Computed values

gas-phase ligand exchange between TaI₅ and TiCl₄ to form TaClI₄ and TiCl₃I by ωB97X-D3(BJ) -> Ta–I bond distance (reacting bond, first reactant) 2.61 Å, MBO(Ta–I) for the reacting bond in the first reactant 1.26, Hirshfeld partial charge on the Ta atom of the first reactant 0.34 e, length of the titanium–chlorine bond that reacts in the second reactant 2.16 Å, Mayer bond index for the Ti-Cl bond that reacts in the second reactant 1.20, q(Ti) (Hirshfeld, second reactant) 0.42 e
gas-phase protolysis TaH2Cp2I + HI → TaHCp2I2 + H2 by ωB97X-D3(BJ) -> new Ta–I bond length in the first product 2.83 Å, Ta–I Mayer bond order in the first product (new bond) 0.90, partial atomic charge (Hirshfeld) on Ta in product 1 0.35 e, distance between the two newly bonded H atoms in the second product 0.76 Å, Mayer bond order of the newly formed hydrogen–hydrogen bond in the second product 1.00